First-principles data

## Ru4Co2CuNiAl4 in C2/m
SevenNet-l3i5 (machine-learned potential) results
compression modulus: 200 GPa